| formula | symmetry | functional | energy of formation [eV per atom] |
|---|---|---|---|
| KNiAsO4 | R-3 | r²SCAN+U | -1.7 |
| La2Ir3ZnSn4 | P-4m2 | r2SCAN | -0.6 |
| YNi8Si3 | C2/c | r2SCAN | -0.6 |
| sodium indium tin sulfide (NaInSnS4) | I-4, No. 82 | r²SCAN+rVV10 | -0.8 |
| Tb6IrI10 | P-1 | r²SCAN+rVV10 | -1.5 |
| ScRuPtGa | F-43m | r2SCAN | -0.9 |
| intermetallic Zr4Rh3Pd | Pm, No. 6 | r2SCAN | -0.8 |
| cadmium vanadium chloride (Cd2VCl6) | R-3, No. 148 | r²SCAN+U+rVV10 | -1.4 |
| PbBiS2F | P4/nmm | r²SCAN+rVV10 | -1.1 |
| BaCrSeO6 | C2, No. 5 | r2SCAN | -1.8 |
| LiEuP3O9 | P-1 | r2SCAN | -2.6 |
| CoTiTaO6 | P42nm | r²SCAN+U | -2.6 |